Simulation summary

Si₆₉H₂₁C₁₀ glass (2.066 g/cc) was studied in r2SCAN with HSE06's shift (remark: a learned potential made the glass; this method failed a lab check: refractive index), where its refractive index (633 nm) equals 3.725.